{"compound": "β-ZrF4(100)", "system": "ligand transfer F* + Al(CH3)3 → CH3* + AlF(CH3)2, which hands CH3 to a top Zr atom (originally bonded to 6 F), 1.54 nm² cell", "method": "HSE06-D3(BJ)//r2SCAN+rVV10", "remark": "r2SCAN+rVV10 missed its lab check on barriers; a higher saddle may lie on the way; a lower path may exist", "intrinsic activation energy (relative to the adsorbed reactant) [eV]": 0.18, "transition-state energy relative to the separated reactants [eV]": -1.13, "energy barrier of the back reaction from the adsorbed products [eV]": 0.46, "largest cumulative energy rise from any state to a later one on the reaction and desorption pathway [eV]": 1.82}
{"compound": "Al", "space_group": "Fm-3m", "system": "in shear on (001) along [100], other stresses relaxed", "method": "r²SCAN", "remark": "past the first instability in r2SCAN", "τ_true at shear strain γ = 17.5% [GPa]": 5.92, "τ_true at shear strain γ = 19.2% [GPa]": 5.78, "τ_true at shear strain γ = 21% [GPa]": 5.57}